crystal; symmetry; system; method; remark; result
trigonal ordered Sn0.25Ge0.75; P-3m1, no. 164; (0001) biaxial strain, ε_∥ = +4.5%, ε_⊥ = 0; DFT (PBE); -; min. optical phonon freq. at Γ (imag. as negative) 37.84 1/cm
tetragonal Ba2ZrPbO6; I4/m, no. 87; -; SevenNet-l3i5 (machine-learned potential); -; min. optical phonon freq. at Γ (imag. as negative) 12.03 1/cm
rhombohedral NiBr2; R-3m, no. 166; -; vdW-DF-C09; -; min. optical phonon freq. at Γ (imag. as negative) 112.2 1/cm
cubic Mo6CuPt; Pm-3, no. 200; -; MACE-MPA-0 (machine-learned potential); -; min. optical phonon freq. at Γ (imag. as negative) 58.47 1/cm
orthorhombic ScCuZn; Cmcm, no. 63; -; DFT (PBEsol); -; min. optical phonon freq. at Γ (imag. as negative) 86.37 1/cm
orthorhombic ordered Mg0.5Zn0.5Se0.5Te0.5; Pmm2, no. 25; +0.5% biaxial strain parallel to (001); WC; -; min. optical phonon freq. at Γ (imag. as negative) 51.44 1/cm
monoclinic HgBe5Te6; Cm, no. 8; -; DFT (PBEsol); -; "min. optical phonon freq. at Γ (imag. as negative) 47.12 1/cm; mean electronic dielectric constant ε_∞ 8.562; orientationally averaged refractive index in the long-wavelength limit 2.926"
NbSe2; -; two-dimensional structure, isotropic in-plane strain of +2.4%; r2SCAN meta-GGA; -; min. optical phonon freq. at Γ (imag. as negative) 122.3 1/cm
trigonal ordered GaSe0.25S0.75; P3m1, no. 156; -; PBE+D3(BJ); -; "min. optical phonon freq. at Γ (imag. as negative) 20.98 1/cm; mean electronic dielectric constant ε_∞ 6.846; orientationally averaged refractive index in the long-wavelength limit 2.617"
hexagonal ordered InGa0.5Al0.5S3; P-6m2, no. 187; -; r2SCAN meta-GGA; -; min. optical phonon freq. at Γ (imag. as negative) -110.7 1/cm
trigonal Mg3Sb2; -; (0001) biaxial strain, ε_∥ = -2.25%, ε_⊥ = 0; r2SCAN meta-GGA; -; min. optical phonon freq. at Γ (imag. as negative) 83.00 1/cm
rhombohedral In2RuFeO6; R3, no. 146; -; MACE-MPA-0 (machine-learned potential); -; min. optical phonon freq. at Γ (imag. as negative) 115.0 1/cm
hexagonal Ba3SeTe2; P-6m2, no. 187; -; DFT (PBEsol); -; "min. optical phonon freq. at Γ (imag. as negative) 43.27 1/cm; mean electronic dielectric constant ε_∞ 6.074"
alpha-Hf; -; -; r2SCAN meta-GGA; -; min. optical phonon freq. at Γ (imag. as negative) 88.67 1/cm
monoclinic Sn3S2Se4; Cm, no. 8; -; PET-OMat-S+D3(BJ) (machine-learned potential); -; min. optical phonon freq. at Γ (imag. as negative) 54.49 1/cm
rutile-type ZrO2; -; +1.2% biaxial strain parallel to (001); DFT (PBEsol); -; min. optical phonon freq. at Γ (imag. as negative) 121.4 1/cm
marcasite-type OsSb2; -; -; DFT (PBE); -; min. optical phonon freq. at Γ (imag. as negative) 91.62 1/cm
trigonal RhPt2; P-3m1, no. 164; +0.75% biaxial strain parallel to (0001); CHGNet 0.3.0 (machine-learned potential); -; min. optical phonon freq. at Γ (imag. as negative) 43.92 1/cm
Bi2Pb2O7; Fd-3m; -; MACE-MPA-0 (machine-learned potential); -; min. optical phonon freq. at Γ (imag. as negative) -53.67 1/cm
cubic SrF2; Fm-3m, no. 225; +2% biaxial strain parallel to (110); PBE+D3(BJ)+SOC; -; min. optical phonon freq. at Γ (imag. as negative) 198.5 1/cm
zinc blende InP; -; (001) biaxial strain, ε_∥ = +2%, ε_⊥ = 0; DFT-LDA; -; min. optical phonon freq. at Γ (imag. as negative) 291.6 1/cm
tetragonal Nb4Pt3P8; P-4m2, no. 115; -; PET-OMat-S (machine-learned potential); -; min. optical phonon freq. at Γ (imag. as negative) -131.5 1/cm
HfSSe; -; two-dimensional structure; PET-OMat-S (machine-learned potential); -; min. optical phonon freq. at Γ (imag. as negative) 90.53 1/cm
orthorhombic ordered W0.5Mo0.5; Cmmm, no. 65; -2% biaxial strain parallel to (010); EAM (force field); -; min. optical phonon freq. at Γ (imag. as negative) 157.9 1/cm
tetragonal SrPbSn2O6; I-42m, no. 121; -; DFT (PBE); -; min. optical phonon freq. at Γ (imag. as negative) -101.2 1/cm
w-InN; -; +2% biaxial strain parallel to (10-10); DFT (PBEsol); -; min. optical phonon freq. at Γ (imag. as negative) 81.95 1/cm
rutile NiF2; P42/mnm, no. 136; +2% biaxial strain parallel to (001); DFT (PBEsol); doubtful; min. optical phonon freq. at Γ (imag. as negative) 104.7 1/cm
tetragonal CoRuAl2; P4/mmm, no. 123; -; DFT (PBEsol); -; min. optical phonon freq. at Γ (imag. as negative) 182.4 1/cm
Re2AlB2; Cmmm; -; DFT (PBEsol); -; min. optical phonon freq. at Γ (imag. as negative) 90.94 1/cm
trigonal MnTiAsBi; P3m1, no. 156; -; MACE-MPA-0 (machine-learned potential); -; min. optical phonon freq. at Γ (imag. as negative) 105.2 1/cm
1T-HfS2; P-3m1, no. 164; -; optB88-vdW; -; min. optical phonon freq. at Γ (imag. as negative) 137.3 1/cm
trigonal Pb3C2Ge; P3m1, no. 156; -; PET-MAD-S 1.6 (machine-learned potential); -; min. optical phonon freq. at Γ (imag. as negative) 33.36 1/cm